Computed values

formula & symmetry & case & theory & magnetic moment [μB/atom] \\
\hline
MnTe & P6$_{3}$/mmc, #194 & at p = 4 GPa & DFT (PBEsol) & 0.0 \\